First-principles data

| formula | system | method | remark | result |
|---|---|---|---|---|
| a-Hf0.5Zr0.5O2 on a-SiO2 | O vacancy (charge 0; 2.7 Å into the amorphous Hf0.5Zr0.5O2 from the interface; nearest its centre are Zr at 1.9 Å, O at 2.0 Å and Hf at 2.0 Å) in a stack | PBEsol on HSE06 geometries | atoms' shifts narrowly missed their lab check; one small model of the interface | initial-state Hf 4f binding-energy shift caused by the defect (one atom 3.2 Å from the defect's centre) -0.13 eV; initial-state Hf 4f binding-energy shift caused by the defect (one atom 3.5 Å from the defect's centre) -0.06 eV; initial-state Zr 3d binding-energy shift caused by the defect (one atom 3.6 Å from the defect's centre) 0.05 eV; initial-state O 1s binding-energy shift caused by the defect (one atom 3.6 Å from the defect's centre) -0.19 eV |
| amorphous HfO2 film on a monolayer of WS2 | O dangling bond (backed by one Hf) (charge -1; 2.0 Å into the amorphous HfO2 from the interface; nearest its centre are O at 0.0 Å, Hf at 1.9 Å and Hf at 2.1 Å) in a stack | PBEsol on HSE06+D3(BJ) geometries | atoms' shifts narrowly missed their lab check; one small model of the interface | initial-state Hf 4f binding-energy shift caused by the defect (one atom 3.6 Å from the defect's centre, the higher in value of 2 sorts there) -0.06 eV; initial-state S 2p binding-energy shift caused by the defect (one atom 3.9 Å from the defect's centre) -0.08 eV; initial-state Hf 4f binding-energy shift caused by the defect (one atom 3.9 Å from the defect's centre) -0.13 eV; initial-state O 1s binding-energy shift caused by the defect (one atom 4.0 Å from the defect's centre) -0.20 eV |